Calculated properties

formula, symmetry, system, theory, result
hafnium tungsten oxide (Hf11WO3), #2, pair in the middle configuration, DFT-PBEsol, DOS within ~0.4 eV of E_F 0.661 states/eV per atom
Pt2B, P63/mmc, "Na substituting for Pt, 1 in 16", DFT-HSE06, DOS within ~0.4 eV of E_F 0.347 states/eV per atom
Ta2GaC MAX phase, -, "cobalt-on-tantalum substitution (Co_Ta), sublattice concentration 1/16", HSE12, DOS within ~0.4 eV of E_F 0.248 states/eV per atom
rock-salt TaC, Fm-3m, -, vdW-DF-cx, DOS within ~0.4 eV of E_F 0.315 states/eV per atom
W-Al compound WAl4, #8, "tantalum-on-tungsten substitution (Ta_W) (10-fold site), sublattice concentration 1/6", DFT-HSE06, DOS within ~0.4 eV of E_F 0.225 states/eV per atom
Pd-Ag-Sn compound Pd9Ag2Sn, #123, "cadmium-on-tin substitution (Cd_Sn), sublattice concentration 1/4", DFT-r2SCAN, DOS within ~0.4 eV of E_F 0.815 states/eV per atom
Ge2 Si8 Ta1 W4, #139, "gallium-on-germanium substitution (Ga_Ge), x_Ga = 25%", DFT-PBEsol, DOS within ~0.4 eV of E_F 0.196 states/eV per atom
MnCo2Ge, Fm-3m, "Cd substituting for Mn, 1 in 8", DFT-PBEsol, DOS within ~0.4 eV of E_F 0.460 states/eV per atom; spin polarisation near the Fermi level 52.05 %; total spin moment m_s of the cell 35.01 Bohr magnetons; largest local spin magnetic moment μ_spin 3.005 Bohr magnetons